Computed values

At the r²SCAN+rVV10 level, the (010) facet of YSc3P4 (Cmmm) shows a surface energy of 1.0 J m⁻². According to r²SCAN+rVV10, the (010) facet of ZrTiPd (Amm2) has a surface energy of 2.1 J m⁻². According to r2SCAN, the (110) facet of Ta3Ru5B2 (P4/mbm) has a surface energy of 3.1 J m⁻². According to r2SCAN, the (001) facet of K2PbIn2O6 (Cmcm) has a surface energy of 0.5 J m⁻². At the r2SCAN level, the (001) facet of α′-Eu2SiO4 shows a surface energy of 0.8 J m⁻². At the r2SCAN level, the (10-1) facet of HfNb6Mo2 (C2/m) shows a surface energy of 2.4 J m⁻². At the r²SCAN+rVV10 level, the (101) facet of CuHg2GaSe4 (I-42m) shows a surface energy of 0.4 J m⁻². At the r2SCAN level, the (105) surface of MoB (I41/amd) shows a surface energy of 3.1 J m⁻². According to r2SCAN, the (211) surface of chalcopyrite CdGeP2 (I-42d) has a surface energy of 0.8 J m⁻². At the r2SCAN level, the (20-21) surface of WNiP (P-62m) (no spin) shows a surface energy of 2.0 J m⁻². According to r2SCAN, the (0001) facet of LiGdCu2Sb2 (P-3m1) has a surface energy of 0.4 J m⁻². At the r2SCAN level, the (112) facet of ScMn2B2 (I4/mmm) shows a surface energy of 2.2 J m⁻². According to r²SCAN+rVV10, the (100) facet of A15 Mo3Pt (Pm-3n) has a surface energy of 3.3 J m⁻². At the r2SCAN level, the (111) facet of Zn8Ge4Si4P15N (P1) shows a surface energy of 0.9 J m⁻². At the r2SCAN level, the (041) surface of Dy3Fe2Si3 (Cmcm) shows a surface energy of 1.3 J m⁻². According to r2SCAN, the (100) facet of BaRh5P2 (Immm) has a surface energy of 1.4 J m⁻². At the r²SCAN+rVV10 level, the (201) surface of Sn16Sb(BF4)7F28 (Cm) shows a surface energy of 0.2 J m⁻². According to r²SCAN+rVV10, the (102) surface of Ru2TaGe (I4/mmm) has a surface energy of 2.0 J m⁻². At the r2SCAN level, the (30-31) facet of CaCu5-type LaNi5 shows a surface energy of 1.9 J m⁻². According to r2SCAN, the (13-41) facet of VSi15N32 (R-3) has a surface energy of 2.9 J m⁻². At the r²SCAN+rVV10 level, the (1-10) facet of Hg7In32IrSe24 (P1) shows a surface energy of 0.5 J m⁻². According to r2SCAN, the (10-10) surface of ScPd2In2 (P-3m1) has a surface energy of 1.3 J m⁻². According to r²SCAN+U, the (110) facet of kagome-staircase Mn3V2O8 has a surface energy of 0.8 J m⁻². According to r²SCAN+rVV10, the (010) facet of perovskite BaZrS3 (Pnma) (remark: may be polar) has a surface energy of 0.8 J m⁻². At the r2SCAN level, the (001) facet of Mg4GaAl3Cr4S16 (P2/m) (remark: may be polar) shows a surface energy of 0.9 J m⁻². According to r2SCAN, the (20-1) facet of KCu7Ga8O16 (C2/m) has a surface energy of 0.7 J m⁻². At the r²SCAN+rVV10 level, the (001) facet of Hf3Sn (P42/n) shows a surface energy of 1.9 J m⁻². At the r²SCAN+rVV10 level, the (113) surface of ZrNbAl6 (P4/mmm) shows a surface energy of 2.0 J m⁻². At the r2SCAN level, the (102) facet of MnFe2Ga3 (P4/mmm) shows a surface energy of 1.3 J m⁻². According to r2SCAN, the (112) facet of DyPdIn5 (P4/mmm) has a surface energy of 0.7 J m⁻². At the r2SCAN level, the (001) facet of HfMoN (P4/nmm) shows a surface energy of 1.6 J m⁻². According to r2SCAN, the (102) facet of TaFe2B2 (Pmc21) has a surface energy of 2.7 J m⁻².